{"formula": "La2GaCu3O6", "sg": "C2/m", "xc": "MACE-MPA-0+D3(BJ) (machine-learned potential)", "volume [Å³ per atom]": 15.4}
{"formula": "Ta5Pt", "sg": "Cmmm", "xc": "MACE-MPA-0 (machine-learned potential)", "volume [Å³ per atom]": 17.6}
{"formula": "HfIn3N4", "sg": "Pm-3m", "xc": "r2SCAN", "volume [Å³ per atom]": 12.8}
{"formula": "MgY2Co2", "sg": "Immm", "case": "1.5 GPa", "xc": "r2SCAN", "volume [Å³ per atom]": 19.2}
{"formula": "TaCu2Al", "sg": "P4mm", "xc": "MACE-MPA-0 (machine-learned potential)", "volume [Å³ per atom]": 14.1}
{"formula": "BaSrAgBi", "sg": "F-43m", "case": "2 GPa", "xc": "HSE06", "volume [Å³ per atom]": 33.3}
{"formula": "Mg2SnGeAs3P", "sg": "P1", "xc": "PBEsol", "volume [Å³ per atom]": 25.3}
{"formula": "CuSn2GaO4", "sg": "C2/m", "case": "+3% [001] uniaxial strain", "xc": "PBEsol", "volume [Å³ per atom]": 14.1}
{"formula": "Gd2BiO2", "sg": "I4/mmm", "case": "+0.5% [001] uniaxial strain", "xc": "BEEF-vdW", "volume [Å³ per atom]": 21.7}
{"formula": "Ir2SnGeSe8", "sg": "P-1", "xc": "r2SCAN+D3(BJ)", "volume [Å³ per atom]": 22.4}
{"formula": "HfNb2CN2", "sg": "Immm", "xc": "optB88-vdW", "volume [Å³ per atom]": 11.5}
{"formula": "Al2Ni3As", "sg": "R-3m", "xc": "PBEsol", "volume [Å³ per atom]": 12.5}
{"formula": "SrCaAl4O8", "sg": "Pm", "xc": "MS1", "volume [Å³ per atom]": 10.9}
{"formula": "Ga3NAs2", "sg": "I-4m2", "xc": "r2SCAN", "volume [Å³ per atom]": 18.4}
{"formula": "In4BiSb3", "sg": "P-43m", "case": "+2.4% [001] uniaxial strain", "xc": "PBEsol", "volume [Å³ per atom]": 35.7}
{"formula": "SiSSe", "sg": "Cmmm", "xc": "SevenNet-l3i5+D3(BJ) (machine-learned potential)", "remark": "doubtful: it relaxed to a cell whose proportions differ from the given one's by over 8%", "volume [Å³ per atom]": 25.0}
{"formula": "antiperovskite Co3InN", "xc": "MACE-MPA-0 (machine-learned potential)", "volume [Å³ per atom]": 11.3}
{"formula": "P2S", "sg": "P21/m", "xc": "PET-OMat-S+D3(BJ) (machine-learned potential)", "volume [Å³ per atom]": 18.7}
{"formula": "Sr2PdSn3", "sg": "Cm", "xc": "MACE-MPA-0 (machine-learned potential)", "volume [Å³ per atom]": 28.3}
{"formula": "Na2HgSnSe4", "sg": "I-4", "xc": "r2SCAN", "volume [Å³ per atom]": 30.9}
{"formula": "monoclinic wolframite ScNbO4", "case": "+2% [001] uniaxial strain", "xc": "HSE06", "volume [Å³ per atom]": 11.7}
{"formula": "BaMg5P4", "sg": "P-3m1", "case": "+2.25% [1-100] uniaxial strain", "xc": "MACE-MPA-0 (machine-learned potential)", "volume [Å³ per atom]": 22.5}
{"formula": "YRhAuAg", "sg": "Pmmm", "xc": "rev-vdW-DF2", "volume [Å³ per atom]": 18.1}
{"formula": "HfTiN2O", "sg": "I4mm", "case": "biaxially strained by -1.6% in the (110) plane", "xc": "PBEsol", "volume [Å³ per atom]": 15.1}